Relaxed structures from a DFT study of dicobalt hexacarbonyl tert-butylacetylene adsorbed on 4H-SiC(0001), with one OH on each top Si atom

They can include metastable forms and reference structures, such as a clean host or a free molecule. Learned potentials proposed many of the starting structures, and made any amorphous part.

A slab (C100Co2H54O28Si88), relaxed in r2SCAN+rVV10 with the first 66 atoms held:
272
Lattice="14.0911 0 0 -4.026 12.7843 0 0 0 35" pbc="T T F"
H 0 0 5
H 3.02 0.581 5
H 6.039 1.162 5
H 9.059 1.743 5
H 12.078 2.324 5
H 1.007 2.905 5
H 4.026 3.486 5
H 7.046 4.067 5
H 10.065 4.649 5
H -1.006 5.23 5
H 2.013 5.811 5
H 5.033 6.392 5
H 8.052 6.973 5
H 11.072 7.554 5
H 0 8.135 5
H 3.02 8.716 5
H 6.039 9.297 5
H 9.059 9.879 5
H -2.013 10.46 5
H 1.007 11.041 5
H 4.026 11.622 5
H 7.046 12.203 5
C 0 0 6.098
C 3.019 0.581 6.098
C 6.039 1.162 6.098
C 9.059 1.743 6.098
C 12.078 2.324 6.098
C 1.006 2.906 6.098
C 4.026 3.487 6.098
C 7.045 4.068 6.098
C 10.065 4.649 6.098
C -1.006 5.23 6.098
C 2.013 5.811 6.098
C 5.032 6.392 6.098
C 8.052 6.973 6.098
C 11.072 7.554 6.098
C 0 8.136 6.098
C 3.019 8.717 6.098
C 6.039 9.298 6.098
C 9.059 9.879 6.098
C -2.013 10.46 6.098
C 1.006 11.041 6.098
C 4.026 11.622 6.098
C 7.045 12.203 6.098
Si 9.394 0 6.729
Si 12.414 0.581 6.729
Si 1.342 1.162 6.729
Si 4.362 1.743 6.729
Si 7.381 2.324 6.729
Si 10.4 2.906 6.729
Si -0.671 3.487 6.729
Si 2.349 4.068 6.729
Si 5.368 4.649 6.729
Si 8.387 5.23 6.729
Si 11.407 5.811 6.729
Si 0.336 6.392 6.729
Si 3.355 6.973 6.729
Si 6.375 7.554 6.729
Si 9.394 8.136 6.729
Si -1.677 8.717 6.729
Si 1.342 9.298 6.729
Si 4.362 9.879 6.729
Si 7.381 10.46 6.729
Si 10.4 11.041 6.729
Si -0.671 11.622 6.729
Si 2.349 12.203 6.729
C 9.395 -0.001 8.617
C 12.413 0.582 8.617
C 1.343 1.162 8.617
C 4.361 1.744 8.617
C 7.382 2.324 8.617
C 10.4 2.906 8.617
C -0.67 3.486 8.617
C 2.348 4.069 8.617
C 5.369 4.648 8.617
C 8.387 5.231 8.617
C 11.408 5.81 8.617
C 0.335 6.393 8.617
C 3.356 6.973 8.617
C 6.374 7.555 8.617
C 9.395 8.135 8.617
C -1.678 8.718 8.617
C 1.342 9.297 8.617
C 4.36 9.88 8.617
C 7.382 10.459 8.616
C 10.4 11.042 8.616
C -0.67 11.621 8.617
C 2.348 12.204 8.617
Si -0.001 0.001 9.246
Si 3.02 0.58 9.246
Si 6.038 1.163 9.246
Si 9.059 1.742 9.245
Si 12.077 2.325 9.245
Si 1.008 2.905 9.246
Si 4.025 3.488 9.246
Si 7.046 4.066 9.245
Si 10.064 4.65 9.245
Si -1.005 5.229 9.245
Si 2.012 5.812 9.246
Si 5.033 6.391 9.245
Si 8.051 6.974 9.245
Si 11.073 7.553 9.245
Si -0.001 8.137 9.246
Si 3.02 8.716 9.246
Si 6.037 9.299 9.244
Si 9.06 9.878 9.245
Si -2.014 10.461 9.246
Si 1.007 11.04 9.246
Si 4.025 11.623 9.246
Si 7.047 12.202 9.245
C -0.001 0.002 11.129
C 3.023 0.578 11.13
C 6.037 1.165 11.13
C 9.062 1.74 11.129
C 12.077 2.326 11.127
C 1.011 2.903 11.129
C 4.024 3.49 11.129
C 7.049 4.064 11.128
C 10.064 4.651 11.128
C -1.002 5.227 11.128
C 2.011 5.814 11.13
C 5.035 6.389 11.128
C 8.05 6.976 11.127
C 11.075 7.551 11.128
C -0.002 8.138 11.13
C 3.023 8.713 11.129
C 6.035 9.301 11.126
C 9.063 9.876 11.127
C -2.015 10.462 11.13
C 1.01 11.037 11.13
C 4.024 11.626 11.13
C 7.049 12.2 11.128
Si 7.713 0.586 11.766
Si 10.74 1.157 11.763
Si -0.337 1.746 11.763
Si 2.689 2.319 11.766
Si 5.699 2.909 11.764
Si 8.727 3.481 11.762
Si 11.741 4.071 11.76
Si 0.675 4.644 11.766
Si 3.687 5.234 11.765
Si 6.713 5.805 11.762
Si 9.727 6.396 11.761
Si -1.338 6.968 11.766
Si 1.674 7.559 11.766
Si 4.701 8.131 11.763
Si 7.712 8.723 11.757
Si 10.74 9.292 11.765
Si -0.339 9.883 11.766
Si 2.688 10.455 11.765
Si 5.7 11.046 11.763
Si 8.728 11.617 11.764
Si -2.352 12.207 11.766
Si 0.675 12.779 11.765
C 11.732 4.073 13.65
C 7.702 8.729 13.643
C 7.704 0.591 13.66
C 10.743 1.146 13.654
C -0.347 1.75 13.652
C 2.692 2.309 13.658
C 5.689 2.914 13.657
C 8.731 3.47 13.654
C 0.677 4.633 13.659
C 3.676 5.238 13.657
C 6.715 5.794 13.655
C 9.716 6.399 13.654
C -1.337 6.957 13.658
C 1.664 7.563 13.657
C 4.704 8.12 13.654
C 10.742 9.281 13.658
C -0.35 9.886 13.658
C 2.691 10.444 13.657
C 5.689 11.05 13.655
C 8.73 11.606 13.657
C -2.362 12.21 13.657
C 0.678 12.768 13.657
Si 8.029 6.986 14.246
Si 14.072 0.005 14.267
Si 3.024 0.558 14.267
Si 6.018 1.168 14.267
Si 9.066 1.722 14.268
Si 12.061 2.328 14.259
Si 1.01 2.883 14.266
Si 4.005 3.494 14.267
Si 7.052 4.045 14.261
Si 10.05 4.652 14.253
Si -1.004 5.207 14.266
Si 1.992 5.818 14.269
Si 5.035 6.371 14.264
Si 11.074 7.531 14.27
Si -0.021 8.141 14.268
Si 3.024 8.695 14.267
Si 6.019 9.305 14.26
Si 9.061 9.856 14.263
Si -2.034 10.465 14.268
Si 1.01 11.018 14.268
Si 4.006 11.629 14.267
Si 7.05 12.181 14.266
O 2.996 0.437 15.915
O 5.887 1.161 15.916
O 9.037 1.616 15.92
O 11.939 2.299 15.904
O 0.977 2.756 15.914
O 3.885 3.489 15.918
O 7.042 3.916 15.915
O 9.94 4.626 15.904
O -1.057 5.079 15.914
O 1.87 5.808 15.917
O 5.001 6.246 15.913
O 7.89 7.021 15.893
O 11.03 7.399 15.917
O -0.151 8.118 15.914
O 2.993 8.57 15.915
O 5.891 9.287 15.907
O 9.011 9.717 15.911
O -2.166 10.442 15.914
O 0.982 10.897 15.915
O 3.879 11.616 15.915
O 7.012 12.06 15.913
O 9.918 12.775 15.914
H 3.843 0.674 16.324
H 0.222 0.785 16.33
H 9.887 1.832 16.336
H 6.23 1.971 16.324
H 1.815 3.01 16.331
H 12.321 3.077 16.338
H 7.924 4.032 16.301
H 4.212 4.309 16.322
H 10.393 5.374 16.327
H 2.231 6.609 16.327
H 5.818 6.553 16.336
H 8.248 7.841 16.276
H 3.831 8.819 16.335
H 0.215 8.907 16.343
H 6.249 10.083 16.331
H 1.826 11.138 16.328
H -1.803 11.23 16.344
H 7.843 12.329 16.334
H 4.251 12.408 16.332
H -0.248 5.386 16.352
H -2.239 7.674 16.355
H 9.842 9.953 16.354
H 8.518 5.788 17.429
H 5.856 4.638 18.17
C 8.601 5.73 18.501
O 10.698 2.666 18.643
H 7.593 2.791 18.55
O -1.752 6.725 18.732
O 10.204 9.205 18.755
O 5.947 8.331 18.973
C 10.421 3.685 19.084
C 11.432 6.155 19.134
C 5.678 4.671 19.247
C 9.52 8.399 19.19
C 6.922 7.846 19.324
H 4.873 3.972 19.488
H 5.344 5.673 19.519
C 7.348 2.85 19.614
C 8.047 5.215 19.604
Co 10.017 5.255 19.736
H 6.515 2.171 19.811
Co 8.437 7.136 19.831
C 6.95 4.279 20.017
H 8.21 2.507 20.187
C 6.693 4.337 21.52
C 10.267 4.99 21.482
C 8.355 7.341 21.601
H 5.911 3.627 21.796
H 6.366 5.334 21.82
H 7.594 4.088 22.083
O 10.418 4.811 22.6
O 8.302 7.463 22.735

A slab (C100Co2H54O28Si88), relaxed in r2SCAN+rVV10 with the first 66 atoms held:
272
Lattice="14.0911 0 0 -4.026 12.7843 0 0 0 35" pbc="T T F"
H 0 0 5
H 3.02 0.581 5
H 6.039 1.162 5
H 9.059 1.743 5
H 12.078 2.324 5
H 1.007 2.905 5
H 4.026 3.486 5
H 7.046 4.067 5
H 10.065 4.649 5
H -1.006 5.23 5
H 2.013 5.811 5
H 5.033 6.392 5
H 8.052 6.973 5
H 11.072 7.554 5
H 0 8.135 5
H 3.02 8.716 5
H 6.039 9.297 5
H 9.059 9.879 5
H -2.013 10.46 5
H 1.007 11.041 5
H 4.026 11.622 5
H 7.046 12.203 5
C 0 0 6.098
C 3.019 0.581 6.098
C 6.039 1.162 6.098
C 9.059 1.743 6.098
C 12.078 2.324 6.098
C 1.006 2.906 6.098
C 4.026 3.487 6.098
C 7.045 4.068 6.098
C 10.065 4.649 6.098
C -1.006 5.23 6.098
C 2.013 5.811 6.098
C 5.032 6.392 6.098
C 8.052 6.973 6.098
C 11.072 7.554 6.098
C 0 8.136 6.098
C 3.019 8.717 6.098
C 6.039 9.298 6.098
C 9.059 9.879 6.098
C -2.013 10.46 6.098
C 1.006 11.041 6.098
C 4.026 11.622 6.098
C 7.045 12.203 6.098
Si 9.394 0 6.729
Si 12.414 0.581 6.729
Si 1.342 1.162 6.729
Si 4.362 1.743 6.729
Si 7.381 2.324 6.729
Si 10.4 2.906 6.729
Si -0.671 3.487 6.729
Si 2.349 4.068 6.729
Si 5.368 4.649 6.729
Si 8.387 5.23 6.729
Si 11.407 5.811 6.729
Si 0.336 6.392 6.729
Si 3.355 6.973 6.729
Si 6.375 7.554 6.729
Si 9.394 8.136 6.729
Si -1.677 8.717 6.729
Si 1.342 9.298 6.729
Si 4.362 9.879 6.729
Si 7.381 10.46 6.729
Si 10.4 11.041 6.729
Si -0.671 11.622 6.729
Si 2.349 12.203 6.729
C 9.395 -0.001 8.617
C 12.413 0.582 8.617
C 1.343 1.161 8.617
C 4.361 1.744 8.617
C 7.381 2.324 8.617
C 10.4 2.906 8.617
C -0.67 3.486 8.617
C 2.348 4.068 8.617
C 5.369 4.648 8.617
C 8.387 5.231 8.617
C 11.408 5.81 8.616
C 0.335 6.393 8.617
C 3.356 6.972 8.617
C 6.374 7.555 8.617
C 9.395 8.135 8.617
C -1.678 8.717 8.616
C 1.343 9.297 8.617
C 4.361 9.88 8.617
C 7.381 10.459 8.617
C 10.4 11.042 8.616
C -0.67 11.622 8.616
C 2.348 12.204 8.617
Si -0.001 0.001 9.245
Si 3.021 0.58 9.245
Si 6.038 1.163 9.246
Si 9.059 1.742 9.245
Si 12.077 2.326 9.245
Si 1.008 2.904 9.246
Si 4.025 3.488 9.246
Si 7.046 4.066 9.246
Si 10.064 4.65 9.246
Si -1.006 5.228 9.246
Si 2.012 5.812 9.246
Si 5.033 6.391 9.246
Si 8.051 6.974 9.246
Si 11.073 7.552 9.244
Si -0.001 8.136 9.245
Si 3.021 8.715 9.246
Si 6.038 9.298 9.245
Si 9.059 9.878 9.245
Si -2.013 10.461 9.243
Si 1.007 11.04 9.245
Si 4.025 11.623 9.245
Si 7.046 12.203 9.245
C 14.089 0.003 11.128
C 3.023 0.578 11.128
C 6.037 1.165 11.129
C 9.061 1.741 11.128
C 12.076 2.328 11.128
C 1.01 2.901 11.129
C 4.024 3.489 11.13
C 7.048 4.064 11.13
C 10.063 4.652 11.13
C -1.003 5.226 11.129
C 2.011 5.813 11.129
C 5.036 6.389 11.13
C 8.05 6.975 11.129
C 11.076 7.549 11.126
C -0.002 8.138 11.128
C 3.023 8.712 11.129
C 6.037 9.3 11.128
C 9.062 9.875 11.128
C -2.014 10.463 11.125
C 1.01 11.037 11.128
C 4.024 11.624 11.128
C 7.048 12.201 11.128
Si 7.712 0.585 11.764
Si 10.739 1.16 11.763
Si -0.339 1.747 11.764
Si 2.688 2.319 11.765
Si 5.7 2.909 11.766
Si 8.727 3.482 11.765
Si 11.739 4.072 11.765
Si 0.676 4.643 11.765
Si 3.687 5.234 11.766
Si 6.714 5.806 11.766
Si 9.726 6.396 11.765
Si -1.337 6.967 11.763
Si 1.674 7.558 11.764
Si 4.702 8.13 11.766
Si 7.712 8.72 11.762
Si 10.743 9.291 11.757
Si -0.338 9.882 11.762
Si 2.688 10.454 11.763
Si 5.7 11.045 11.762
Si 8.727 11.618 11.762
Si -2.352 12.207 11.762
Si 0.675 12.779 11.764
C 10.748 9.28 13.644
C 7.702 0.589 13.653
C 10.74 1.151 13.653
C -0.349 1.75 13.655
C 2.691 2.307 13.657
C 5.689 2.913 13.657
C 8.729 3.472 13.657
C 11.729 4.075 13.658
C 0.678 4.631 13.656
C 3.677 5.238 13.658
C 6.716 5.796 13.658
C 9.716 6.4 13.658
C -1.334 6.956 13.654
C 1.664 7.561 13.656
C 4.706 8.121 13.658
C 7.702 8.724 13.654
C -0.349 9.886 13.654
C 2.69 10.443 13.653
C 5.689 11.05 13.654
C 8.727 11.607 13.656
C -2.363 12.21 13.653
C 0.677 12.767 13.656
Si 9.068 9.853 14.244
Si 14.07 0.005 14.266
Si 3.023 0.557 14.264
Si 6.018 1.167 14.266
Si 9.058 1.722 14.268
Si 12.059 2.329 14.265
Si 1.01 2.881 14.267
Si 4.005 3.491 14.268
Si 7.048 4.046 14.268
Si 10.044 4.654 14.267
Si -1.001 5.206 14.266
Si 1.993 5.816 14.266
Si 5.036 6.37 14.27
Si 8.031 6.978 14.266
Si 11.078 7.532 14.262
Si -0.02 8.141 14.264
Si 3.024 8.694 14.266
Si 6.019 9.307 14.265
Si -2.032 10.465 14.257
Si 1.011 11.018 14.265
Si 4.003 11.629 14.262
Si 7.044 12.188 14.256
O 2.982 0.424 15.912
O 5.887 1.145 15.913
O 8.992 1.595 15.911
O 11.937 2.302 15.914
O 0.975 2.755 15.914
O 3.875 3.477 15.915
O 7.011 3.926 15.915
O 9.917 4.639 15.915
O -1.029 5.087 15.915
O 1.861 5.804 15.914
O 4.99 6.249 15.917
O 7.903 6.969 15.914
O 11.06 7.419 15.913
O -0.151 8.133 15.913
O 2.991 8.57 15.915
O 5.901 9.309 15.918
O 9.09 9.707 15.893
O -2.165 10.454 15.909
O 0.978 10.889 15.913
O 3.874 11.601 15.908
O 6.991 12.086 15.906
O 9.922 12.773 15.914
H 3.815 0.682 16.337
H 0.268 0.761 16.335
H 6.279 1.923 16.338
H 1.814 3 16.336
H 12.317 3.087 16.337
H 7.844 4.188 16.337
H 4.25 4.267 16.333
H -0.182 5.33 16.323
H 10.294 5.428 16.334
H 2.24 6.594 16.329
H -2.174 7.643 16.311
H 8.269 7.765 16.328
H 3.834 8.813 16.328
H 0.217 8.932 16.322
H 9.966 9.919 16.261
H 6.183 10.144 16.323
H 1.817 11.141 16.33
H -1.809 11.26 16.316
H 4.217 12.396 16.345
H 7.756 12.493 16.343
H 9.786 1.886 16.382
H 5.81 6.516 16.361
H 8.206 10.728 17.454
H 9.698 8.263 18.327
C 8.126 10.822 18.524
H -2.943 10.368 18.589
O 10.398 1.494 18.663
O 6.112 7.721 18.735
O 0.562 0.8 18.808
O 4.338 11.755 18.872
C 11.11 0.716 19.107
C 13.715 0.275 19.201
C 6.365 8.752 19.161
C 5.272 11.196 19.221
C 9.696 8.154 19.414
H 10.538 7.516 19.693
H 8.777 7.647 19.714
C -2.943 10.173 19.664
C 8.695 10.386 19.656
Co 6.731 10.346 19.788
Co 8.22 12.301 19.772
H -2.109 9.505 19.89
C 9.831 9.518 20.11
H -2.777 11.114 20.189
C 6.508 10.124 21.544
C 8.319 12.587 21.529
C 9.837 9.328 21.625
H 10.695 8.723 21.923
H 8.932 8.817 21.958
H 9.9 10.287 22.142
O 6.371 9.982 22.669
O 8.386 12.757 22.657
